Simulation summary

Compound, Symmetry, System, Method, Remark, Result
(0001)-oriented Au2CuZn4 surface, No. 166, t_film = 20.4 Å, DFT-HSE06, doubtful, WF 4.13 eV
(10-10)-oriented Co2Ga3RhZr3 surface, No. 189, t_film = 18.0 Å, DFT-PBEsol, -, surface formation energy 2.28 J/m²